BEEF-vdW gives a neutral Nb vacancy in tetragonal potassium hexachloroniobate(IV) [#128] (36-atom cell) a density of states within about 0.4 eV of the Fermi level of 0.515 states/eV per atom.
DFT-HSE06 predicts that Sn replacing Al in orthorhombic AlLa₅Pd₂ [#69] (1 in 4) has a density of states within about 0.4 eV of the Fermi level of 0.863 states/eV per atom.
DFT-PBEsol gives neutral H in an interstitial position in orthorhombic Fe₂Pd₇ [#69] (27-atom cell) a density of states within about 0.4 eV of the Fermi level of 0.814 states/eV per atom, a spin polarisation near the Fermi level of -41.06 %, a net spin moment of the cell of 25.97 μB and a largest spin moment on one atom of 3.241 μB.
DFT-PBEsol gives Mo replacing W in trigonal P₂TiW [#164] (1 in 9) a density of states within about 0.4 eV of the Fermi level of 0.447 states/eV per atom.